Simulation summary

When IrBO<sub>3</sub> in R-3c is calculated with r2SCAN, the mean atomic volume is 9.2 Å^3/atom. When Al<sub>3</sub>Ac<sub>3</sub>O<sub>9</sub>H in P1 (spin polarization neglected) is calculated with r2SCAN, the mean atomic volume is 11.1 Å^3/atom. When BeOs in Pm-3m is calculated with r2SCAN, the mean atomic volume is 10.8 Å^3/atom. We ran r2SCAN+rVV10 on CaCoSi in P4/nmm and found that its mean atomic volume is 18.0 Å^3/atom.